{"compound": "Cu3Al", "space_group": "Pmmn", "system": "(100) surface, 6.3 Å film", "method": "LDA", "remark": "doubtful: it includes the strain energy of another functional's geometry", "surface energy [J/m²]": 1.68}
{"compound": "Co1 Ga6 Ir1", "space_group": "Pmn21", "method": "MACE-MPA-0 (machine-learned potential)", "shear modulus (Hill average) [GPa]": 50.55, "Young's modulus (Hill average) [GPa]": 130.8, "highest zone-centre vibration of the computed cell [cm⁻¹]": 276.0, "energy of mixing from IrGa3 and CoGa3 in the P42/mnm structure [meV/atom]": -3.686, "Poisson's ratio (Hill average)": 0.294, "longitudinal speed of sound in a polycrystal [km/s]": 4.577}
{"compound": "CsLiTeO4", "space_group": "I-4", "method": "PBE", "energy of formation [eV per atom]": -1.48}
{"compound": "Mo1 O6 W1", "space_group": "P4mm", "system": "V(O)^{0} defect (next to 1 W), -1.5% biaxial strain in the (001) plane, 32-atom supercell", "method": "PBE", "mean outward shift of the defect site's first shell of neighbours [Å]": 0.598, "largest shift of a host atom [Å]": 0.598}
{"compound": "lutetium trifluoride (LuF3)", "space_group": "P-3m1", "system": "(11-20) surface plane, 5.8 Å thin film", "method": "PET-OMat-S (machine-learned potential)", "surface energy [J/m²]": 0.49}
{"compound": "Ga2AlP2As", "space_group": "P3m1", "system": "(11-20) surface, 7.9 Å film", "method": "LDA", "ionization potential [eV]": 5.55}
{"compound": "IrPt3Si4", "space_group": "Pm", "system": "neutral Si-on-Pt antisite (site 3 of 3), 32-atom cell, from the pure elements", "method": "r2SCAN", "defect formation energy [eV]": 3.36}
{"compound": "2H-tantalum(IV) sulfide", "space_group": "P63/mmc", "system": "isolated sheet, 1 layer thick", "method": "r²SCAN+D3(BJ)", "cleavage energy [J/m²]": 0.45}
{"compound": "magnesium metasilicate (MgSiO3)", "space_group": "R3c", "system": "(11-20) surface plane, 4.9 Å thin film", "method": "PBE", "surface energy [J/m²]": 1.02}
{"compound": "nickel monosilicide (NiSi)", "system": "(001)-oriented slab, ≈8-Å-thick layer", "method": "r2SCAN", "density of states within about 0.2 eV of the Fermi level [states/eV per atom]": 0.482}
{"compound": "CuPt-ordered In2AsSb(11-20) slab", "system": "4.5 Å thin film", "method": "r2SCAN", "remark": "doubtful: it includes the strain energy of another functional's geometry", "surface energy [J/m²]": 0.39}
{"compound": "Pt1 Se1 Te1", "space_group": "Cm", "system": "S(Se) defect (site 2 of 3), sublattice concentration 1/9", "method": "rev-vdW-DF2", "density of states within about 0.4 eV of the Fermi level [states/eV per atom]": 0.350}
{"compound": "B2 Sc1 V1", "space_group": "P21/m", "method": "PET-OMat-S (machine-learned potential)", "energy of formation [eV per atom]": -0.52}
{"compound": "HgZnSeS", "space_group": "R3m", "method": "LDA", "volume [Å³ per atom]": 22.7}
{"compound": "CoAgAl2", "space_group": "P4/mmm", "system": "(110) surface, 4.0 Å film", "method": "LDA", "net moment [μB per atom]": 0.03}
{"compound": "Co3 Cr1 Si4", "space_group": "R3", "system": "V(Si)^{0} defect (next to 6 Co, 1 Cr and 6 Si), 32-atom supercell, referenced to the pure elements", "method": "MACE-MPA-0 (machine-learned potential)", "defect formation energy [eV]": 2.43}
{"compound": "Cd2 Cl1 P1(11-20) slab", "space_group": "P3m1", "system": "8.6 Å thin film", "method": "PBE", "electron affinity [eV]": 4.16}
{"compound": "Bi1 Sb3 Se2 Te4", "space_group": "Cm", "system": "isolated sheet, 1 layer thick", "method": "RPBE+D3", "ionization potential [eV]": 4.72}
{"compound": "As3 Cs6 In1(010) slab", "space_group": "P21/m", "system": "9.7 Å thin film", "method": "PBE", "electron affinity [eV]": 1.79}
{"compound": "Ge1 Ni2 Si1", "space_group": "Pmc21", "method": "PBE", "lattice constant a [Å]": 3.410, "lattice constant b [Å]": 5.748, "lattice constant c [Å]": 5.299, "density [g/cm³]": 6.974, "mean distance to the nearest neighbour [Å]": 2.319, "shortest distance between two atoms [Å]": 2.291}
{"compound": "Cr1 N5 Ti2 Zr2(010) slab", "space_group": "Immm", "system": "6.5 Å thin film", "method": "r2SCAN", "density of states within about 0.2 eV of the Fermi level [states/eV per atom]": 0.329, "spin polarisation near the Fermi level [%]": 2.78, "largest spin moment on one atom [μB]": 3.167}
{"compound": "Al3 In1 O6", "space_group": "R3", "system": "Ce(Al) defect (site 3 of 3), sublattice concentration 1/12", "method": "PET-OMat-S (machine-learned potential)", "substitution energy [eV]": 1.71}
{"compound": "Hf1 S10 Sn4", "space_group": "C2/m", "system": "isolated sheet, 1 layer thick", "method": "LDA", "remark": "doubtful: the k-mesh, or the interpolation on it, may be too coarse", "ionization potential [eV]": 6.83}
{"compound": "MgZn3S3Se", "space_group": "Cm", "system": "(010) surface, 7.8 Å film", "method": "TPSS", "remark": "doubtful: it includes the strain energy of another functional's geometry", "surface energy [J/m²]": 0.35}